| crystal | symmetry | case | theory | remark | result | experimental value |
|---|---|---|---|---|---|---|
| Ge2S3Se | Pm | - | r2SCAN+rVV10 | - | mass density 4.295 g/cm3; average distance from each atom to its closest neighbor 2.426 Å; length of lattice vector a 5.982 Å; unit-cell parameter b 3.461 Å; c 5.984 Å; β (conventional cell) 90.01 ° | - |
| In2Ga3AlN6 | P3m1 | - | PBEsol+D3(BJ) | - | calculated minimum vertical band gap 0.683 eV | - |
| CoPt3O6 | Cmmm | at 8 GPa | DFT-PBEsol | not the ground state | cell volume per atom 10.6 Å^3/atom | - |
| rhombohedral Sb2Te3 | R-3m | -1.6% uniaxial strain along [1-100] | r2SCAN0+SOC | - | calculated energy band gap 0.51 eV | unstrained Sb2Te3 (R-3m): band gap 0.3 eV (300 K) |
| WCu2In | P4/mmm | - | DFT (LDA) | - | density of states within about 0.2 eV of the Fermi energy 0.323 states/eV per atom; mean Fermi speed 6.266 10⁵ m/s | - |
| TiMnIrSn | F-43m | - | DFT-r2SCAN | - | cell volume per atom 14.9 Å^3/atom | - |
| CaAuAgGe2 | I-4m2 | on the lattice of CaAuCuGe2 | PET-OMat-S (machine-learned potential) | - | lowest ω_opt(Γ) (< 0 if imaginary) 57.91 cm^-1 | - |
| Sr2CuO4 | I4/mmm | at 16 GPa | DFT-PBEsol | - | density of states within about 0.2 eV of the Fermi energy 0.334 states/eV per atom | - |